First-principles data

compound & symmetry & case & functional & result \\
\hline
platinum tin antimonide (PtSnSb) & P2/m & point defect V_{Sb}[0], Sb-rich & PBEsol & formation energy 2.9 eV \\
tantalum gallium germanide (Ta5Ga2Ge) & I4/mcm & - & r2SCAN & bulk modulus 200 GPa \\
potassium scandium telluride (K2Sc3Te6) & C2/m & - & r2SCAN+rVV10 & volume 34 Å³ per atom \\
magnesium cadmium telluride (Mg3Cd2Te5) & R3m & - & r2SCAN+rVV10 & bulk modulus 40 GPa \\